First-principles data

With r2SCAN ΔSCF on r2SCAN+rVV10 geometries, we obtain for a surface Mo atom (bonded to 10 Mo, and to Co of the adsorbate; 0.1 Å above the adsorbate-free surface's top heavy atom) beside intact adsorbed CoCp2 on bare Mo(110) (coverage 0.89 per nm²) (remark: its lab check passed, but had no case like this; partly dissociated, with a bond stretched by over 18%) a Mo 3d5/2 core-level binding energy (CLBE, Fermi-level reference, aligned to one measured peak) of 227.85 eV, a Mo 3d5/2 binding energy shift relative to the substrate peak of -0.04 eV, an initial-state contribution to the Mo 3d5/2 core-level shift relative to the substrate peak of 0.01 eV and a final-state contribution to the Mo 3d5/2 core-level shift relative to the substrate peak of -0.05 eV.